DFT-r2SCAN predicts that In on Si's site next to interstitial Li in diamond cubic Si (Fd-3m) (charge 0, C3v symmetry) has a mean Li–Si distance over 3 neighbors of the defect Li atom in a 64-site cell with one k-point of 2.480 Å and a net integrated spin magnetization of 0 μB.